Calculated properties

We ran r2SCAN+rVV10 on orthorhombic GaThN in Cmcm and found that its net magnetic moment μ is 0.0 μB/atom.
We ran DFT (PBEsol) on monoclinic TlSr2NbO6 in P21/c and found that its net magnetic moment μ is 0.0 μB/atom.
When monoclinic PtGaSe in P21/c is calculated with DFT (r2SCAN), the net magnetic moment μ is 0.0 μB/atom.
When MnTi2O6 in Fddd is calculated with r2SCAN+U, the net magnetic moment μ is 0.0 μB/atom.
When orthorhombic ThOs2P2 in Pnma is calculated with r2SCAN+rVV10, the net magnetic moment μ is 0.0 μB/atom.
We ran r2SCAN+D4 on trigonal TaBN in P-3m1 and found that its net magnetic moment μ is 0.0 μB/atom.
We ran r2SCAN+rVV10 on orthorhombic Mg2ZrTe4 in Cmmm and found that its net magnetic moment μ is 0.0 μB/atom.
When monoclinic Cu2Mg13O16 in C2/m is calculated with r2SCAN+U+rVV10, the net magnetic moment μ is 0.0 μB/atom.
When GaAlSe2S in P-3m1 is calculated with r2SCAN+rVV10, the net magnetic moment μ is 0.0 μB/atom.
We ran r2SCAN+rVV10 on tetragonal Y2ON in I41/amd and found that its net magnetic moment μ is 0.0 μB/atom.
We ran hybrid DFT (HSE06) on monoclinic MgCd5Sn6As12 in C2 and found that its net magnetic moment μ is 0.0 μB/atom.
We ran DFT (r2SCAN) on rhombohedral Sc2Hf2C3N in R-3m and found that its net magnetic moment μ is 0.0 μB/atom.
We ran DFT (r2SCAN) on tetragonal Lu2Zn4ThO4S5 in I-4m2 and found that its net magnetic moment μ is 0.0 μB/atom.
When triclinic Ni17Rh2O20 in P-1 is calculated with r2SCAN+U, the net magnetic moment μ is 0.0 μB/atom.
We ran DFT (r2SCAN) on orthorhombic NaNbS6 in Cmcm and found that its net magnetic moment μ is 0.0 μB/atom.
We ran DFT (r2SCAN) on tetragonal TiPdPtAl7 in I4mm and found that its net magnetic moment μ is 0.0 μB/atom.
We ran DFT (r2SCAN) on rhombohedral Sr4TcO6 in R-3c and found that its net magnetic moment μ is 0.0 μB/atom.
We ran DFT (r2SCAN) on monoclinic silicon (Si) in P2/m and found that its net magnetic moment μ is 0.0 μB/atom.
When hexagonal Cr8AlGe2C4 in P-6m2 is calculated with DFT (r2SCAN), the net magnetic moment μ is 0.2 μB/atom.
When ilmenite-type potassium metaantimonate is calculated with PBE0, the net magnetic moment μ is 0.0 μB/atom.
When tetragonal Mg3Mo2F12 in P-421m is calculated with DFT (r2SCAN), the net magnetic moment μ is 0.0 μB/atom.
We ran DFT (r2SCAN) on orthorhombic CdSnSe2 in Pnma and found that its net magnetic moment μ is 0.0 μB/atom.
We ran r2SCAN+rVV10 on Rb3NbTeS3 in Pmc21 and found that its net magnetic moment μ is 0.0 μB/atom.
When TlTaF8 in P-1 is calculated with r2SCAN+rVV10, the net magnetic moment μ is 0.0 μB/atom.